[GFN1-xTB (tight binding)] moissanite-6H (silicon carbide): relative energy vs. the P3m1 polymorph = -2.83 meV/atom
[DFT (PBE)] Zn2SSe in R3m (remark: doubtful: it includes the strain energy of another functional's geometry): relative energy vs. the P3m1 polymorph = -3.68 meV/atom
[SevenNet-l3i5 (machine-learned potential)] CoZnO2 in R-3m, initially R-3m: relative energy vs. the P3m1 polymorph = 77.21 meV/atom